Computed values

When a (10-11) film of IrRh2In4 (about 8 Å thick (on the ordered crystal's own axes), with Al for the outermost In) is calculated with MS-B86bl, the N(E) within ~0.2 eV of E_F is 0.499 states/eV per atom.

We ran hybrid DFT (HSE06) on a (11-20)-oriented Al2MgPt4Y surface (R-3m, no. 166) (8.6 Å film) and found that its N(E) within ~0.2 eV of E_F is 0.336 states/eV per atom.

When a (010)-oriented Au4CuPd3 surface (C2/m, no. 12) (8.0 Å film) is calculated with DFT (PBEsol), the N(E) within ~0.2 eV of E_F is 0.599 states/eV per atom.

When a (100)-oriented PPt3Y surface (I4mm, no. 107) (5.9 Å film) is calculated with DFT (r2SCAN), the N(E) within ~0.2 eV of E_F is 0.525 states/eV per atom.

When a (10-10)-oriented IrPt2 surface (P-3m1, no. 164) (16.7 Å film) is calculated with MS0, the N(E) within ~0.2 eV of E_F is 1.416 states/eV per atom.

When NiRhY3 (P2_1/m, no. 11) is calculated with DFT (r2SCAN), the N(E) within ~0.2 eV of E_F is 0.727 states/eV per atom.

We ran DFT (r2SCAN) on a (10-11)-oriented AgAl4Cu2 surface (R-3m, no. 166) (12.0 Å film) and found that its N(E) within ~0.2 eV of E_F is 0.338 states/eV per atom.

When a (001)-oriented Al4NiSc2Si2 surface (I4/mmm, no. 139) (9.3 Å film) is calculated with hybrid DFT (HSE06), the N(E) within ~0.2 eV of E_F is 0.504 states/eV per atom.